PBEsol on HSE06 geometries run on monoclinic ZrO2 (P21/c), C on O's site, charge +2, spin 1, on the O site with 3 Zr at a mean 2.09 Å, about C1 symmetry, nucleus: Zr with 6 O at 2.09 to 2.26 Å and 1 C at 2.37 Å, 2.37 Å from the atom with the most spin (remark: this charge is never the stable one; the ground state is unsure) finished: C_Q(⁹¹Zr) = -34.5 MHz, Voronoi spin population of the atom = 0.088 electrons
DD-PBE0 on HSE06 geometries run on HfZrO₄ (HZO) (Pc, monoclinic), Si on the Hf site (Si(Hf)), polar orthorhombic phase, Hf and Zr in alternate (001) planes, charge -1, spin 1/2, about C1 symmetry, nucleus: Zr with 7 O at 2.09 to 2.29 Å, 3.34 Å from the atom with the most spin finished: C_Q(⁹¹Zr) = 19.6 MHz, Voronoi spin population of the atom = 0.005 electrons